Simulation summary

Compound, Symmetry, Case, Method, Remark, Result
calcium cadmium oxide Ca3CdO4, "P4/mmm, tetragonal", "(110)-oriented surface, 4.8 Å thick", GGA-PBE, -, calculated minimum direct band gap 2.340 eV
cobalt nickel silicide Co3NiSi8, "Cmmm, orthorhombic", "Si-site Ge (Ge_Si) (next to 2 Co and 2 Ni), Ge doping level: 12.5%", GGA-PBE, -, density of states within about 0.4 eV of the Fermi energy 0.300 states/eV per atom
ordered Ge0.5Si0.5O2 (100) surface, "P-421m, tetragonal", 6.5 Å thick, HSE06@PBE, -, electron affinity (EA) 5.18 eV
NaTl-type LiZn (111) surface, -, 7.0 Å thick, GGA-PBE, -, E_surf 0.86 J m-2
CrI3, -, sheet, HSE, -, electron affinity (EA) 4.49 eV
ordered Hf0.5Ti0.5Te2, -, ultrathin sheet, r2SCAN+D3(BJ), -, WF 4.81 eV
GeBiSbTe4, R3m, "sheet, 1 layer", rVV10, doubtful, electron affinity (EA) 4.44 eV
sodium gadolinium bromide Na3GdBr6, "R3, rhombohedral", "neutral Na vacancy (V_Na) (site 1 of 3), 30-atom supercell", GGA-PBE, doubtful, M_tot per cell 21.61 μ_B; maximum atom-resolved spin moment 6.765 μ_B